compound & method & remark & result \\
\hline
Si(100) covered by Er3Si5, with segregated C & r²SCAN & - & interface energy 1.04 J/m² \\
AlN(000-1) covered by MoIr3 & r2SCAN with HSE06 band edges & this method failed its lab check & electron barrier 2.47 eV; hole barrier 3.13 eV \\
film of CdS(110) (F-43m) on Ba2PdF6(100) (Cmce) & r2SCAN+rVV10 & - & work of separation 0.85 J/m²; shortest distance across 2.26 Å; interface dipole 1.50 eV \\
monolayer GaSe stacked on monolayer MoTeS & r2SCAN+rVV10 & - & binding energy 14.86 meV/Å²; spacing 3.37 Å; interface dipole -0.105 eV \\